Calculated properties

Task: estimate the r2SCAN+rVV10 result for w-GaN:Lu with Lu at 33.3% of cation sites ((0001)-oriented film at -1% biaxial strain, single Ga₃₂Lu₁₆N₄₈ special quasirandom structure).
Answer: effective number of nearest neighbors of Ga 4.0, mean bond length of gallium atoms 1.962 Å, effective number of nearest neighbors of Lu 4.0, mean bond length of lutetium atoms 2.159 Å, effective number of nearest neighbors of N 3.7 and mean bond length of nitrogen atoms 2.005 Å

Q: What does r2SCAN+rVV10 give for a 3-atom Ni nanocluster on a single-layer 1T-HfS₂ nanosheet (lowest-lying isomer found, unreacted with the support) (remark: this method missed its lab check)?
A: The energy gain per atom on clustering of isolated adatoms (positive if clustering is favourable) is -0.33 eV, the detachment energy of one atom to an isolated adatom is -0.16 eV, the energy per atom relative to the bulk metal is 0.95 eV and the Eb/n relative to isolated gas-phase atoms (positive = bound) is 3.90 eV.

Q: What does ωB97X-D3(BJ) give for gaseous CuCl(OH) (name: chloro(hydroxo)copper)?
A: The net Hirshfeld charge on the Cu atom is 0.57 e, the net Hirshfeld charge on the Cl atom is -0.35 e, the charge on the hydroxy group from Hirshfeld population analysis is -0.22 e, the Hirshfeld ρs(Cu) is 0.55, the Hirshfeld ρs(Cl) is 0.12 and the Hirshfeld spin population on the hydroxo ligand is 0.33.

Task: estimate the RPBE result for self-diffusion along a symmetrical (11-24)[1-100] tilt grain boundary in hexagonal close-packed ruthenium (remark: the same calculation in r2SCAN missed its lab check).
Answer: [1-100] diffusion activation energy, migration plus any defect formation 2.94 eV, [22-4-3] diffusion activation energy, migration plus any defect formation 2.53 eV and activation energy in the easiest direction minus the bulk value -2.38 eV

Task: estimate the HISS result for substitutional N at the O site in a-InGaZnO with In:Ga:Zn = 3:1:1 (O site with O–In bonds of 2.03, 2.06 and 2.09 Å before defect formation, εF at the CBM, μ = ½E(N₂) and ½E(O₂)) (remark: a learned potential made the glass; not checked against measurements, and a related check on crystals missed; one site in one model).
Answer: E_form, charge state +1 5.50 eV and E_form, charge state -1 4.30 eV

Q: What does ωB97M-V without VV10//ωB97X-D3(BJ) give for gaseous AlCl2(OH2) (name: aquadichloroaluminium) (remark: not checked against measurements)?
A: The isotropic static electronic polarizability is 10.6 Å³.

Q: What does r2SCAN+rVV10 give for hydroxylated wurtzite ZnO(0001), with 5.6 bridging OH per nm², after replacing 5.5 OH per nm² by Br (1.08 nm² cell) (remark: the polar slab has an unscreened field)?
A: The number of broken back bonds per cell is 0.0.

Task: estimate the LAK + defect scattering theory result for Pᵢ in TiSi (titanium monosilicide) [Pnma] (remark: not checked against measurements; only the initial slope, as a whole at.% may add far less).
Answer: isotropic average of the dilute-limit defect resistivity per at.% 112 μΩ cm per at.%

Q: What does HSE06 on r2SCAN geometries give for an O atom (bonded to 2 In and 2 Zn; 3.75 Å from the defect) at interstitial H (charge +1; as a hydroxyl; nearest metals In at 2.8 Å, Zn at 2.9 Å, In at 3.0 Å, Zn at 3.0 Å and In at 3.1 Å) in a-InGaZnO₄ (low density, 5.24 g/cc) (remark: such values missed their lab check; a learned potential made the glass; includes a lasting rearrangement of the glass)?
A: The oxygen-17 quadrupolar coupling C_Q is 3.13 MHz.

Task: estimate the PBEsol on HSE06 geometries result for the C_{O}-As_{Si} associate in α-quartz silicon dioxide [P3₂21] (charge 0, spin 1/2, about C1 symmetry, nucleus: O with 1 Si at 1.61 Å and 1 As at 1.80 Å, 2.74 Å from the atom with the most spin).
Answer: Fermi contact hyperfine coupling a_iso of ¹⁷O -14.5 MHz, anisotropic ¹⁷O hyperfine coupling constant b (A∥ = a + 2b) -5.89 MHz, e²qQ/h for ¹⁷O -5.79 MHz and Voronoi spin population of the atom 0.035 electrons

Task: estimate the PBEsol + transition-state theory with r2SCAN vibrations result for the Au adatom on the Al-terminated (001) surface of P21/m AuAl (cut: ideal, termination: lowest energy, cell angle β: 92°) (remark: the same calculation in r2SCAN missed its lab check on pure metals' adatoms; its lowest form is Al vacancy plus Al adatom plus Au adatom; a lower path may exist; this ideal face wouldn't be stable in equilibrium).
Answer: log10 of the surface-defect hopping diffusivity in cm²/s at 300 °C, transverse to [010] -11.2, log10 of the mass-transfer surface diffusivity δs·Ds in cm^3/s across [010] at 100 °C, stoichiometric composition -27.6, log10 of the mass-transfer surface diffusivity δs·Ds in cm^3/s across [010] at 300 °C, stoichiometric composition -21.5 and log10 of the mass-transfer surface diffusivity δs·Ds in cm^3/s across [010] at 400 °C, stoichiometric composition -19.8

Task: estimate the PBE0-D3(BJ)//ωB97X-D3(BJ) result for the gas-phase ion-pair formation e⁻ + GeMe3F → GeMe2F⁺ + CH3⁻ + e⁻ (remark: not checked against measurements).
Answer: thermochemical reaction threshold ΔE(0 K) 10.47 eV

Task: estimate the rev-vdW-DF2 result for substitutional W at the Si site 0.6 Å below the Co/Si-terminated CoSi(100) surface.
Answer: perpendicular height of tungsten measured from the outermost atoms of the clean surface -0.67 Å, Δr(W) relative to the lattice site 0.05 Å, shortest d(W–Co) 2.32 Å, shortest d(W–Si) 2.71 Å, W Bader charge 0.66 e and Δr_max (host atoms) 0.12 Å

Q: What does binary-encounter-Bethe (BEB) theory on Hartree-Fock orbitals with an ωB97M-V threshold give for gaseous SH(NEtMe) (name: (ethylmethylamido)hydridosulfur) (remark: not checked against measurements)?
A: The electron-impact ionization rate constant (Maxwellian EEDF, Te = 2 eV) is 4.2e-16 m³/s, the electron-impact ionization rate constant (Maxwellian EEDF, Te = 3 eV) is 3.1e-15 m³/s, the electron-impact ionization rate constant (Maxwellian EEDF, Te = 5 eV) is 1.9e-14 m³/s and the electron-impact ionization rate constant (Maxwellian EEDF, Te = 10 eV) is 9.7e-14 m³/s.

Task: estimate the ωB97M-V//r2SCAN+rVV10 result for the reaction O-H* + Hf(MeCp)2Me2 → O-Hf(MeCp)2Me* + CH4 (Hf(MeCp)2Me2 = dimethylbis(methylcyclopentadienyl)hafnium) at a full inhibitor layer of (dimethylamino)trimethylsilane (bound by SiMe3(NMe2) + H* → SiC3H9* + C2H7N; 2.5 per nm²) on non-crystalline HfO₂ with 6.7 surface OH groups per square nanometer (supercell area of 1.19 nm²) (remark: not checked against measurements; a surface atom is drawn up, over an unknown barrier; an unconfirmed saddle; one patch of a glass that a learned potential made).
Answer: ETS relative to the separated reactants 1.68 eV, activation barrier from the adsorbed state 2.57 eV and inhibitor-induced shift in transition-state energy (inhibited minus uninhibited surface, each at its best site) 2.11 eV

Task: estimate the optB88-vdW//r2SCAN+rVV10 result for the reaction O-[C3H9Si]* + Hf(NMe2)4 → O-Hf(NMe2)3* + [C3H9Si]NMe2 (Hf(NMe2)4 = tetrakis(dimethylamido)hafnium) at a full inhibitor layer of (dimethylamino)trimethylsilane (bound by SiMe3(NMe2) + H* → SiC3H9* + C2H7N; 2.7 per nm²), less one molecule per cell, on amorphous MoO3 with 4.1 OH per nm² (a model of molybdenum's native oxide) (1.46 nm² cell) (remark: not checked against measurements; may be too low, as electrons probably enter the slab's coarsely sampled conduction band; one patch of a glass that a learned potential made).
Answer: reaction energy before product desorption, relative to the separated reactants -0.64 eV

Task: estimate the CCSD(T)//ωB97X-D3(BJ) result for gaseous SbBr2 (name: antimony dibromide) (remark: not checked against measurements).
Answer: first vertical ionization energy 8.09 eV, adiabatic ionization energy 8.07 eV and EA_v 1.77 eV

Task: estimate the HSE06 at r2SCAN's lattice result for the Oᵢ-Oᵢ associate in monoclinic zirconium dioxide (charge +2, C1 symmetry, local vibrational mode: the 2nd highest of 2) (remark: its lab check passed, but had no case like this; may lie within the host's longitudinal optical band).
Answer: mode frequency (harmonic) 962 cm⁻¹

Q: What does HSE06 (partly with r2SCAN force constants) + T-matrix give for La_{B} in zinc blende boron phosphide [F-43m] (uncharged defect, lanthanum relaxed away from the ideal site) (remark: not checked against measurements; from a small supercell, whose images affect the defect strongly; rough, as an atom is too loosely held to be harmonic; the force constants are rough)?
A: The frequency of resonant phonon scattering is 1.3 THz.

Task: estimate the ωB97M-V//ωB97X-D3(BJ) result for the gas-phase dissociative electron attachment e⁻ + Ti(iPr)(OMe)3 → Ti(iPr)(OMe)2⁻ + OCH3 (remark: not checked against measurements; a ground state's spin is unsure).
Answer: thermochemical reaction threshold ΔE(0 K) 4.07 eV

Q: What does ωB97M-V//ωB97X-D3(BJ) give for the gas-phase dissociation Pd(allyl)⁻ (rearranged) → Pd + allyl⁻ (remark: not checked against measurements)?
A: The energy of dissociation at 0 K is 1.77 eV.

Q: What does CCSD(T)//ωB97X-D3(BJ) give for the Ti(SH)₃⁻ + SH channel of dissociative attachment to Ti(SH)₄ in the gas phase (remark: not checked against measurements; a large triples correction)?
A: The thermochemical reaction threshold ΔE(0 K) is 1.49 eV.

Task: estimate the r2SCAN+rVV10 result for the band of the antisymmetric deformation of SiH3 bonded to Si (mixed with the scissor of SiH2 bonded to two Si; 3 modes per cell) at the reacting site after the step Si2H6(g) → Si2H5* + H* (at the two atoms of one dimer (bare Si and bare Si)) on clean Si0.25Ge0.75(001)-2×1 (simulation cell of 2.5 nm²) (remark: not checked against measurements; this method's intensities are noisy on Si and Ge, and weak ones by twofold or more; the product may have lower forms).
Answer: IR band intensity per simulation cell (electric field along the surface normal) 65 km/mol

Task: estimate the DD-RSH-CAM result for Ruᵢ in ordered InAs₀.₂₅P₀.₇₅ [P-43m] (alloy with ordered site occupancies) (remark: a lower state may be missing; less sure for a partly filled d or f shell; this method missed its lab check).
Answer: transition level ε(0/+1) measured from the VBM 0.94 eV and transition level ε(0/+1) measured down from the CBM 0.23 eV